Simulation summary

compound & space group & case & measured & method & remark & result \\
\hline
Cd2BeMgTe4 (010) surface & Cm & thickness t = 4.4 Å & - & HSE06 & - & conduction band minimum below the vacuum level 2.88 eV \\
TiNi2Cu & P4/mmm & (110) surface, 6.4 Å film & - & r2SCAN+rVV10 & - & electronic DOS in a window of about ±0.2 eV centered on the Fermi energy 0.469 states/eV per atom \\
AlN (110) surface & P42/mnm & thickness t = 5.6 Å & - & MEAM (force field) & - & specific surface energy 1.66 J/m² \\
Nb2Sr2O7 (110) surface & C2/m & thickness t = 5.6 Å & bulk Nb2Sr2O7 (layered perovskite, Cmc21): band gap 4.0 eV & r2SCAN+D3(BJ) & - & calculated band gap 4.50 eV \\
AlInCdSe4 & I-4 & Cl substituting for Se, 1-in-20 replacement & - & r²SCAN & - & unit cell dimension a 6.030 Å; lattice constant c 10.95 Å; mean distance between the dopant and its 3 nearest neighbours 2.691 Å; change in average atomic volume 1.464 % \\
Mg2RuIrZn2 & Pm & - & - & BLYP & - & magnetic moment 0.07 μ_B/atom \\
SnInAu & P63mc & Zn substituting for Au, 1-in-8 replacement & - & MS-B86bl & - & electronic DOS in a window of about ±0.4 eV centered on the Fermi energy 0.399 states/eV per atom \\
MoVP2 & P-3m1 & - & - & MS1 & - & formation energy from the elements -0.67 eV/atom \\
TlKSe2 & I4/mcm & - & - & LDA & - & calculated band gap 1.00 eV \\
perovskite InBiO3 (100) surface & Pna21 & thickness t = 6.0 Å & - & HSEsol & - & conduction band minimum below the vacuum level 3.25 eV \\
BeHgS2 & P-4m2 & B substituting for Be, 1 in 8 & - & MACE-MPA-0+D3(BJ) (machine-learned potential) & - & ΔE_sub 2.25 eV \\
MgBeZn2O4 & I-42m & neutral Zn vacancy, 40-atom cell, from the pure elements & - & r²SCAN & - & formation enthalpy 6.04 eV \\
Hf2N (11-20) surface & P-3m1 & thickness t = 14.4 Å & - & v2-sregTM & - & calculated band gap 0.00 eV \\
V3GeO8 & Immm & - & - & PBEsol+DMFT & - & calculated band gap 0.31 eV \\
FeCsCl4 & Pnma & - & - & PBEsol+U+SOC & - & largest atomic spin magnetic moment 4.046 μ_B; magnitude of the largest atomic orbital magnetic moment 0.036 μ_B \\
ordered Sr4As0.5P2.5 & I-4 & neutral missing P atom (site 2 of 2), 28 atoms per supercell, pure elements as reference & - & PET-MAD-S 1.6 (machine-learned potential) & - & formation enthalpy 0.05 eV \\
K2NiF4-type NiRb2F4 & - & - & - & LDA & - & largest atomic spin magnetic moment 1.525 μ_B \\
Zr6PtPd & Pm-3 & Hf substituting for Zr, 1 in 24 & - & PBEsol & - & electronic DOS in a window of about ±0.4 eV centered on the Fermi energy 1.107 states/eV per atom \\
Sc3AgIn2 & P4/mmm & neutral N interstitial, 24-atom cell & - & r²SCAN & - & electronic DOS in a window of about ±0.4 eV centered on the Fermi energy 0.661 states/eV per atom \\
Al2V3C & P4132 & B substituting for C, x_B = 12.5% & - & r²SCAN & - & unit cell dimension a 6.651 Å; mean distance between the dopant and its 6 nearest neighbours 2.140 Å; change in average atomic volume 0.547 % \\
BaLiOH & P4/nmm & neutral missing O atom, 32-atom supercell & - & N12 & - & total spin magnetic moment of the cell 0.000 μ_B; largest atomic spin magnetic moment 0.000 μ_B \\
NaLiMn2Cl6 & R3 & - & - & PBEsol & - & largest atomic spin magnetic moment 4.425 μ_B; ΔE_mix vs. R-3 NaMnCl3 and R-3 LiMnCl3 4.737 meV atom⁻¹ \\
Hf3Zr2S6Te4 & P1 & neutral Te vacancy (site 3 of 4), 30-atom cell & - & r2SCAN+D3(BJ) & - & electronic DOS in a window of about ±0.4 eV centered on the Fermi energy 0.384 states/eV per atom \\
Pd2Ni2FeZr & Imm2 & - & - & r²SCAN & doubtful: the cell and its end members may not have kept one structure & ΔE_mix vs. F-43m ZrFeNi4 and F-43m ZrFePd4 -7.497 meV atom⁻¹ \\
Ga5PtRh4 (110) surface & P4/mmm & thickness t = 4.1 Å & - & r²SCAN & - & electron work function 4.81 eV \\
Co2AuCu3Sn6 & P312 & - & - & LDA & - & electronic DOS in a window of about ±0.4 eV centered on the Fermi energy 0.521 states/eV per atom \\
ZnAg4Mg2Ba & R-3m & - & - & PBEsol & - & electronic DOS in a window of about ±0.4 eV centered on the Fermi energy 0.426 states/eV per atom \\
TiTaGe & P31m & - & - & PBEsol & - & electronic DOS in a window of about ±0.4 eV centered on the Fermi energy 0.787 states/eV per atom \\
Ta3Nb5 & Im-3m & - & - & r²SCAN & - & electronic DOS in a window of about ±0.4 eV centered on the Fermi energy 1.355 states/eV per atom \\
Sn5Te7 & P-3m1 & Bi substituting for Sn (site 2 of 3), 1-in-15 replacement & - & rVV10 & - & ΔE_sub 0.03 eV \\
SiTe & R-3m & Ni substituting for Si, 1-in-14 replacement & - & rVV10 & - & electronic DOS in a window of about ±0.4 eV centered on the Fermi energy 0.320 states/eV per atom \\
PtMo (101) surface & P4/mmm & thickness t = 11.3 Å & - & LDA (VWN) & - & electronic DOS in a window of about ±0.2 eV centered on the Fermi energy 1.067 states/eV per atom \\